DFT results

With r2SCAN+rVV10, we obtain for orthorhombic GeNF in Cmc2<sub>1</sub> a 2p orbital population per F atom (occupied states) of 5.6 and a DOS-weighted average of E − E<sub>VBM</sub> over occupied F 2p states of -3.51 eV.

Calculations on monoclinic Rb<sub>3</sub>SiS<sub>3</sub> in C2/m with r2SCAN+rVV10 yield a 4p orbital population per Rb atom (occupied states) of 6.0, a DOS-weighted average of E − E<sub>VBM</sub> over occupied Rb 4p states of -10.66 eV, a 3p orbital population per Si atom (occupied states) of 2.4, a 3p orbital population per S atom (occupied states) of 5.1 and a DOS-weighted average of E − E<sub>VBM</sub> over occupied S 3p states of -1.68 eV.